DFT results

- NiSeTe (P2_13, No. 198), at 7.5 GPa: DFT (r2SCAN) cell length a 6.013 Å, crystallographic density D_x 8.106 g/cm^3, ⟨d_NN⟩ 2.470 Å, smallest first-neighbour distance of nickel 2.437 Å, longest Ni bond length in the first coordination shell 2.535 Å, volume change -7.213 %; vs experiment: NiSeTe (kitkaite, P-3m1) at ambient pressure: density 7.19 g/cm³ (from lattice constants, X-ray)
- rhombohedral lanthanum iron oxide: DFT (r2SCAN) cell length a 5.611 Å, c 13.44 Å, crystallographic density D_x 6.600 g/cm^3, ⟨d_NN⟩ 2.088 Å, smallest first-neighbour distance of lanthanum 2.397 Å, longest La bond length in the first coordination shell 2.794 Å; vs experiment: LaFeO3 (orthorhombic perovskite, Pbnm setting, Pnma): density 6.656 g/cm³ (X-ray density)
- C4H20B4Cl2N2O6 (P-1, No. 2): HSE06+D3 cell length a 5.258 Å, b-axis lattice constant 8.564 Å, c 9.149 Å, crystallographic density D_x 1.415 g/cm^3, ⟨d_NN⟩ 1.152 Å, smallest first-neighbour distance of chlorine 2.064 Å
- chalcopyrite CuGaSe2 (I-42d), +0.8% biaxial strain in the (110) plane: hybrid DFT (HSE06) cell length a 5.656 Å, c 11.20 Å, crystallographic density D_x 5.399 g/cm^3, ⟨d_NN⟩ 2.435 Å, smallest first-neighbour distance of gallium 2.432 Å, longest Ga bond length in the first coordination shell 2.438 Å; vs experiment: unstrained CuGaSe2 (chalcopyrite, I-42d): a = 5.607, c = 11.054 Å, density 5.56 g/cm³
- SnBr4 (C2/c), at 8 GPa: HSE06+D3 cell length a 11.52 Å, b-axis lattice constant 5.040 Å, c 10.07 Å, crystallographic density D_x 5.553 g/cm^3, ⟨d_NN⟩ 2.418 Å, average nearest-neighbor distance at the 4-coordinate Sn site 2.418 Å; vs experiment: SnBr4 (P21/c) at ambient pressure: density 3.7 g/cm³ (298 K)
- ordered Hg0.5Zn0.5Se (Cm, No. 8): hybrid DFT (HSE06) cell length a 7.263 Å, b-axis lattice constant 4.194 Å, c 7.304 Å, crystallographic density D_x 6.707 g/cm^3, ⟨d_NN⟩ 2.522 Å, angle between the a and c axes of the conventional cell 109.4 degrees
- Y6In3O2 (I4/mmm), +1.6% biaxial strain in the (001) plane: DFT (r2SCAN) cell length a 4.762 Å, c 24.32 Å, crystallographic density D_x 5.481 g/cm^3, ⟨d_NN⟩ 2.578 Å, smallest first-neighbour distance of indium 3.140 Å, longest In bond length in the first coordination shell 3.819 Å
- C18H14O2S2 (P-1), at 2 GPa: r²SCAN+D3(BJ) cell length a 3.612 Å, b-axis lattice constant 9.599 Å, c 10.20 Å, crystallographic density D_x 1.649 g/cm^3, ⟨d_NN⟩ 1.164 Å, smallest first-neighbour distance of sulfur 1.719 Å